First-principles data

Formula	System	Functional	Remark	Contribution of the assigned motion to the band [%]
α-cristobalite SiO2(101) with 4.9 single silanols per nm²	band of the rock of CH2 bonded to C and N (mixed with the rock of CH3 bonded to C; the 2nd highest in wavenumber of 3 such; one mode per cell) at the reacting site after the step O-H* + Hf(NEt2)4 → O-Hf(NEt2)3* + HNEt2, 1.6 nm² cell	r²SCAN+rVV10	the product may have lower forms	41
Ru(0001) (clean)	band of the rock of CH3 bonded to N (mixed with the N-C stretch of CH2 bonded to N and Ru; the higher in wavenumber of 2 such; one mode per cell) at the reacting site after the step NMe2* → MeN=CH2* + H* (earlier: NMe2 is adsorbed alone), 1.0 nm² per periodic cell	r²SCAN+rVV10	the product may have lower forms	51
hydroxyl-terminated α-Al$_2$O$_3$(0001) (15.3 μ-OH/nm²)	band of the bend of CH bonded to two C and Ru (mixed with the bend of OH bonded to two Al; the 5th highest in wavenumber of 5 such; 6 modes per cell) at the reacting site after the step O-H* + RuCp2 → O-Ru(C5H5)* + CpH, 1.4 nm² per periodic cell	r²SCAN+rVV10	the product may have lower forms	66
Ir(111) (clean)	band of the skeletal bend at N bonded to two C and two Ir (mixed with the skeletal bend at Ir bonded to 9 Ir and N; the 3rd highest in wavenumber of 3 such; one mode per cell) at the reacting site after the step Hf(NMe2)4 → Hf(NMe2)3* + NMe2*, 1.0 nm² per periodic cell	r²SCAN+rVV10	the product may have lower forms	48
a-InGaZnO$_4$ with 6.9 surface OH sites per nm²	band of the twist of SiH2 bonded to N and O (mixed with the C-C stretch of CH3 bonded to C; one mode per cell) at the reacting site before the step O-SiH2(NHtBu)* + H2O → O-SiH2(OH)* + tBuNH2 (earlier: SiH2(NHtBu)2 binds at O-H and loses NHtBu as tBuNH2), 1.2 nm² per periodic cell	r²SCAN+rVV10	one small patch, and a learned potential made the glass	47
β-Si$_3$N$_4$(0001) with 6.0 NH$_2$/nm² and 6.0 NH/nm²	band of the rock of CH2 bonded to C and N (mixed with the rock of CH3 bonded to C; rock of CH3 bonded to N; the higher in wavenumber of 2 such; one mode per cell) at the reacting site before the step N-Hf(NH2)(NEtMe)2* + NH3 → N-Hf(NH2)2(NEtMe)* + HNEtMe (earlier: Hf(NEtMe)4 binds at N-H and loses NEtMe as HNEtMe, then NH3 replaces the grafted group's NEtMe with NH2, releasing HNEtMe), 1.5 nm² per periodic cell	r²SCAN+rVV10	-	23
Al(111) (clean)	band of the antisymmetric Mo-F stretch of F bonded to Al and Mo (mixed with the motion of the slab's own bonds; 2 modes per cell) at the reacting site after the step MoF6 → MoF5* + F*, 1.1 nm² per periodic cell	r²SCAN+rVV10	the product may have lower forms; less sure, as it couples to atoms that were held	55
bare Mo(110)	band of the umbrella of CH3 bonded to C (mixed with the C-C stretch of CH2 bonded to C and Ru; scissor of CH2 bonded to C and Ru; the lower in wavenumber of 2 such; one mode per cell) at the reacting site after the step Ru(dmbd)(CO)3 → Ru(dmbd)(CO)2* + CO* (dmbd = 2,3-dimethylbutadiene), 1.1 nm² cell	r²SCAN+rVV10	the product may have lower forms	28